compound, space group, system, functional, remark, result
NH adlayer on the Mo(111) surface, -, A = 1.2 nm², rev-vdW-DF2, the surface itself rearranges; at best metastable in rev-vdW-DF2, "E_form per adsorbate (mean, 15.0 nm⁻², reference states NH3(g), H2(g)) -0.44 eV"
HF* → F* + H* on F-precovered Ru(0001) (9.8 F atoms/nm²), -, A = 1.02 nm², r2SCAN+rVV10//rev-vdW-DF2, "the same calculation in rev-vdW-DF2 missed its lab check on clean surfaces' barriers; the barrier may be too high, as the path starts above the reactants' lowest state; the layer rearranges into a higher form than its reference, and a lower one may exist", reverse Ea relative to isolated adsorbed products 1.29 eV; transition-state energy referenced to the vapor-phase reactant 0.82 eV
cerium-doped Pca2_1 HfO2 (12.5% of cation sites) with the dopants filling neighbouring cation planes perpendicular to the polar c axis successively, -, "zero stress, Hf28Ce4O64 supercell, homogeneous polarization switching via the tetragonal phase", HSE06 on r2SCAN+rVV10 geometries, not checked against measurements, polarization reversal barrier 50.4 meV per formula unit
the gas-phase reaction CH3C(O)OH + Si(O)(OSiH3)2 → Si(OH)(OSiH3)2(OC(O)(CH3)), -, "second reactant: a molecular model of a silanone, which is an Si=O; surface modeled: silica", PBE0-D3(BJ)//ωB97X-D3(BJ), not checked against measurements, ΔrH(298 K) -298.4 kJ mol⁻¹
an isolated pair of neutral La and W atoms, -, lowest electronic state found, scalar-relativistic r2SCAN, -, energy of the next electron configuration found above the lowest at 0.4 Å separation 0.82 eV; energy of the next electron configuration found above the lowest at 0.6 Å separation 0.07 eV; energy of the next electron configuration found above the lowest at 0.7 Å separation 0.83 eV; energy of the next electron configuration found above the lowest at 0.8 Å separation 0.69 eV; energy of the next electron configuration found above the lowest at 0.9 Å separation 0.99 eV; energy of the next electron configuration found above the lowest at 1.2 Å separation 0.45 eV
InGaZnO4 in the amorphous state, -, "O atom (bonded to 2 Ga and 1 Zn at 1.87 to 2.00 Å), undefected host, quenched structure no. 1", HSE06 on r2SCAN geometries, such values missed their lab check; a learned potential made the glass, ¹⁷O NMR quadrupolar coupling parameter C_Q 5.64 MHz
gas-phase ion-pair formation e⁻ + GaMe3(NMe3) → GaMe3⁻ + NMe3⁺ + e⁻, -, -, r2SCAN-D4//ωB97X-D3(BJ), not checked against measurements, 0 K thermochemical limit for the reaction 8.38 eV
fluorinated m-HfO2(001) with 7.6 bridging F/nm², -, "C atom (bonded to 3 H and O) of intact adsorbed MeOH, adsorbed at an areal density of 0.95/nm²", r2SCAN ΔSCF on r2SCAN+rVV10 geometries, "its lab check passed, but had no case like this; one of several forms of this termination; the surface is metastable, as it has a lower form", C 1s XPS binding energy referred to the vacuum level of the surface before adsorption and calibrated to a single measured peak 292.48 eV
the gas-phase reaction SiH2Cl2 → SiHCl + HCl, -, -, PBE0-D3(BJ), -, magnitude of the imaginary frequency at the transition state 673 cm^-1; r(Si···Cl) of the scissile bond in the transition structure 2.565 angstrom; r(Si···H) of the scissile bond in the transition structure 1.716 angstrom; Cl-H separation at the saddle point for the nascent bond 1.491 angstrom
LuPd2Si2, "I4/mmm, #139", -, r²SCAN, not checked against measurements, open Fermi surface sheets as a percentage of total Fermi surface area 76 %; closed hole pocket share of the Fermi surface area 24 %
intermediate of the gas-phase reaction C6H5NH2 + SiCl(OSiH3)3 → HCl + Si(OSiH3)3(NHC6H5), -, "singlet, whose only reacting bonds are the old H-N and the new Si-N; second reactant: a molecular model of a chloride; surface modeled: silica", PBE0-D3(BJ)//ωB97X-D3(BJ), not checked against measurements, H − H(separated reactants) at 298 K 8.4 kJ mol⁻¹
low quartz (silicon dioxide), -, "Nb-for-Si substitution, spin magnetic moments of 1 and 2 μB in charge states 0 and -1, respectively", HISS, such values missed their lab check, luminescence band width at 0 K for capture of a hole by the defect with charge -1 0.65 eV
"CH3F adsorbed on hydroxylated α-Al2O3(0001), with 15.3 bridging OH per nm²", -, "coverage 0.73 per nm², intact", r2SCAN+rVV10, -, "q_ads (Bader, net) -0.01 e; adsorption-induced change in vacuum level, ΔE_vac -0.11 eV"
silicon–carbon bond scission by the OH⁻ ion in water for SiC or SiCO modeled as the cluster SiF3-CH(SiH3)2, -, "3 extra explicit H2O, [etchant] = 1 M, associative pathway", ωB97M-V/C-PCM//B3LYP-D4, this method missed its lab check, Gibbs free energy of activation ΔG‡ at 25 °C for the greatest climb from the reactants or any previously reached minimum 119.4 kJ mol⁻¹; decadic logarithm of the Eyring–Polanyi rate per bond in s⁻¹ at 25 °C with etchant at 1 mol dm⁻³ -8.1
BI3/Cu(111) adsorption system, -, -, rev-vdW-DF2, "some starts fell apart, so it may be short-lived", "d_min(I–Cu), adsorbate I to surface Cu 2.83 angstrom; d_min(B–Cu), adsorbate B to surface Cu 2.19 angstrom; longest I-B bond length in the adsorbate 2.38 angstrom"
perovskite LaScO3, -, "(001) film at 0% biaxial strain, space group Pnma, pseudocubic axes a ≤ b", PBEsol on r2SCAN+rVV10 geometries, this method missed its lab check, "clamped-ion permittivity ε∞,a 5.13; electronic dielectric constant ε∞ along b 4.99; ε∞ along c 5.13"
purple gold (AuAl2), "Fm-3m, #225", "fluorite structure, uniaxial tension along [100], all other stress components relaxed", r²SCAN, -, Cauchy stress at 15% tensile strain 10.9 GPa
CHCC(O)CHC/Ir(211) adsorption system, -, -, rev-vdW-DF2, -, total net Bader charge summed over the adsorbate atoms -0.77 e; adsorption-induced work function change at a coverage of one adsorbate per 1.09 nm² 0.10 eV; highest adsorbate normal-mode frequency (harmonic approximation) 3072 cm^-1
"Si0.5Ge0.5(100) surface with OH on the Si atom and H on the Ge atom of every dimer, on alternating sides of the dimer row", -, "etch step (*Ge)(*GeH)(*Si)Si(OH) + HF(g) + HF(g) → (*GeH)(*Si)SiF(OH) + *GeH + HF(g) (HF breaking the Si-Ge back bond, with a second HF as the proton's relay), target Si bound before the step to O at 1.66 Å, another Si at 2.36 Å and two Ge neighbours at 2.39 and 2.47 Å, 2.39 Å bond severed, in-plane cell area 1.22 nm²", r2SCAN+rVV10, "its k-points omit Γ, so the gap may be too wide; one random arrangement of the alloy", "lowest unoccupied eigenvalue of the reacted slab, referenced to the vacuum level, with no gas-phase products present -3.25 eV"
Si(111) with a monolayer of H (one on each outermost Si atom), -, "etch step (*Si)GeBr3 + H2O(g) → *SiH + GeBr3(OH)(g) (H2O breaking the last Ge-Si back bond), in-plane cell area of 1.15 nm²", rev-vdW-DF2//r2SCAN+rVV10, r2SCAN+rVV10 missed its lab check on barriers, "energy barrier from the adsorbed reactants to the transition state 2.25 eV; transition-state energy minus the sum of the isolated reactant energies 2.01 eV; ΔE‡_rev (adsorbed products → TS) 1.70 eV; overall Ea (max. rise from any state to a later one, incl. desorption) 2.25 eV"
H interstitial in amorphous Ga2O3, -, 180-atom model no. 1, HSE06 (relaxed in HSE06), a learned potential made the glass; not checked against measurements; the RPA puts such levels lower in energy, charge transition level ε(+1/-1) below the CBM using the lowest-energy site of each charge state (-1 state restricted to the hydride) -0.23 eV; energy separation EC − ET for the +1/-1 transition between the lowest-energy sites of the two charge states -0.09 eV
"indium zinc oxide (amorphous, 2 In per 1 Zn)", -, "O atom (bonded to 4 In; 3.50 Å from the defect) at an O vacancy (charge +2; the missing O was bonded to 4 In; nearest metals In at 2.0 Å, In at 2.1 Å, In at 2.3 Å, In at 2.6 Å and In at 3.4 Å)", LAK on r2SCAN geometries, such values missed their lab check; a learned potential made the glass, ¹⁷O NMR quadrupolar coupling parameter C_Q 1.31 MHz
gaseous CN, -, name: cyano radical, ωB97X-D3(BJ), -, d(C–N) 1.161 angstrom
the gas-phase reaction W(NtBu)2Me2 → W(NtBu)2Me + Me, -, -, PBE0-D3(BJ), -, "W-L bond length in the reactant (L = leaving ligand, bound through C) 2.121 angstrom; summed Wiberg-Mayer bond order to the departing ligand 0.84; relaxed force constant of the bond that breaks 233 N/m; sum of Bader atomic charges over the leaving ligand in the reactant -0.43 e; unrelaxed electronic dissociation energy 377 kJ mol⁻¹"
zirconium oxide (ZrO2), "Pca2_1, #29", Ce-for-Zr substitution, HSE06, -, "r_min(Ce–O), charge state q = -3 2.25 angstrom; Ce off-site displacement, q = -3 0.22 angstrom"
amorphous In-Ga-Zn oxide (In:Ga:Zn = 2:1:2), -, "O atom (neighbours Ga at 1.91 Å (which has 3 O), Ga at 1.92 Å (4 O), Zn at 2.05 Å (6 O), Zn at 2.06 Å (4 O); 3.07 Å from the defect) at an O vacancy holding one H (charge 0; as H on metal; the missing O was bonded to 3 In and 1 Ga; nearest metals Ga at 1.8 Å, In at 2.4 Å, In at 2.5 Å, In at 2.6 Å and Ga at 3.4 Å)", HSE06 on r2SCAN geometries, a learned potential made the glass; it may ionize in a larger cell; this form is never the stable one in HSE06, integrated s spin density within the atom's PAW sphere 0.006 electrons; p-electron spin moment of the atom within its PAW sphere 0.044 electrons
amorphous TiO2 with 4.1 OH/nm², -, "reaction C2H3O2* + H2 → AcOH + H* at a full inhibitor layer of acetic acid (bound by AcOH + OH* → C2H3O2* + H2O; 4.1 per nm²), 1.46 nm² supercell, gas pressure 10 Pa", transition-state theory on ωB97M-V//r2SCAN+rVV10, r2SCAN+rVV10 missed its lab check on layers' densities and losses; a higher saddle may lie on the way; one patch of a glass that a learned potential made, "Arrhenius Ea of the reaction from the adsorbed state at 250 °C 1.90 eV; log k (base 10, k in s⁻¹) for the surface reaction from the adsorbed state at 250 °C -6.8; log10(k_rev/s⁻¹) at 250 °C 7.7; log10 of the reactive sticking probability at 250 °C -19.8"
a free-standing (100) film of 6 cation layers cut from polar orthorhombic (Pca21) HfO2, -, "polar axis c, 1×2 cell, bare, doped with 1 La for Hf and 1 interstitial H per 51 Å² cell, dopants in the second cation layer", r2SCAN+rVV10, not checked against measurements; includes a lasting rearrangement of the host; includes a move of the H to the surface, "energy of solution of hexagonal La2O3 with uptake of H2O and formation of monoclinic HfO2 0.223 eV per La; Δ(E_vac,near − E_vac,far) on doping (faces near to and far from the dopants) -0.86 eV"
wurtzite gallium(III) nitride, -, "F-for-N substitution, charge +2, atom: Ga with 3 N at 1.88 to 1.89 Å and 1 F at 2.20 Å, 2.2 Å from the defect", r2SCAN ΔSCF, "such values missed their lab check, which had only other elements", "Ga 2p XPS chemical shift relative to the defect-free host 1.60 eV; Ga 2p BE shift due to initial-state effects, relative to the perfect lattice 1.55 eV; screening contribution to the Ga 2p binding-energy shift with respect to the pristine crystal 0.05 eV"
2H-tungsten disulphide, -, P-for-W substitution, r2SCAN+rVV10 with HSE06 band edges, this method missed its lab check, (0/-1) acceptor level above the valence band 0.40 eV; (0/-1) acceptor level below the conduction band 1.18 eV
amorphous oxide with a metal composition of In:Ga:Zn = 4:1:1, -, "O atom (bonded to 3 In and 1 Zn; 3.30 Å from the defect) at interstitial H (charge -1; as H on metal; nearest metals In at 1.8 Å, In at 2.0 Å, In at 2.4 Å, In at 3.2 Å and In at 3.6 Å)", r²SCAN, "not checked against measurements; a learned potential made the glass; the structure isn't a minimum in HSE06; usually not the lowest form at this charge; includes a lasting rearrangement of the glass; without the cell's charged background, about 0.2 eV higher per unit of positive charge; with the core hole its sign may differ", initial-state O 1s core-level binding energy shift relative to the O average in the defect-free film 0.46 eV; initial-state oxygen 1s core-electron binding energy minus that of the same atom without the defect 0.06 eV
nonpolar orthorhombic Pbcn HfO2 co-doped with 6.25 cat.% La and 6.25 cat.% Al and charge-compensated by vacancies on 3.12% of the oxygen sites, -, "zero pressure, one Hf28La2Al2O62 SQS", HSE06 on r2SCAN+rVV10 geometries, not checked against measurements; the polar phase is strongly distorted, energy referenced to the polar Pca21 structure -0.8 meV per formula unit